Calculated properties

Crystal & Symmetry & Case & Functional & Remark & Theoretical minimum direct band gap [eV] \\
\hline
Sn$_{3}$TeSe$_{8}$ & R$\bar{3}$m, no. 166 & +0.75% [11$\bar{2}$0]/[0001] shear strain & BEEF-vdW & - & 0.769 \\
Ca4Bi2O & I4/mmm & - & r2SCAN+D3(BJ)-ATM & - & 1.461 \\
MgCd4O5 & I-4 & -0.75% uniaxial strain along [001] & PBEsol+D3(BJ) & - & 0.243 \\
InGa$_{5}$As$_{6}$ & P$\bar{4}$m2, no. 115 & - & DFT-LDA & doubtful: the gap is so narrow that the bands may be crossed or inverted & 0.038 \\